Calculations on TiN(111), with a full layer of O in the places of the next N, after adsorbing 9.7 Cl per nm² (0.93 nm² slab cell) with r2SCAN+rVV10 (remark: a rebuilt layer, which a real surface needn't reach; from a provisional projection) yield a mean ICOHP of the intact back bonds to N, O before the modification (surface Ti bonded to 1 Cl of the added atoms) of -3.48 eV and a mean ICOHP of the intact back bonds to N, O after the modification (surface Ti bonded to 1 Cl of the added atoms) of -4.00 eV.